First-principles data

Compound; Case; Method; Remark; Shortest bond length between an In atom of the adsorbate and an N atom of the surface [Å]
InMe3 adsorbed on bare ZrN(100); coverage 0.73 per nm², intact; rev-vdW-DF2; at best metastable, as a reacted form is lower in r2SCAN+rVV10; 2.33